When W dissolved in ZrC (zirconium monocarbide) [Fm-3m] (Δμi ≤ 0 and vacancy E_f ≥ 0 as the only bounds on the rich limits, no limits from other compounds) is calculated with optB86b-vdW on r2SCAN geometries (remark: not checked against measurements), the Zr-rich equilibrium activation enthalpy of interstitial diffusion, with its most stable site as the zero of energy is 8.97 eV and the C-rich equilibrium activation enthalpy of interstitial diffusion, with its most stable site as the zero of energy is 10.16 eV.
When dissolved Ta in Nb2N [P-31m] (rich limits set by the pure elements or spontaneous vacancies, ignoring other compounds) is calculated with optB86b-vdW on r2SCAN geometries (remark: not checked against measurements; a lower, disordered structure isn't counted; this route is in doubt), the Nb-rich equilibrium activation enthalpy of interstitial diffusion, with its most stable site as the zero of energy is 8.34 eV and the N-rich equilibrium activation enthalpy of interstitial diffusion, with its most stable site as the zero of energy is 9.91 eV.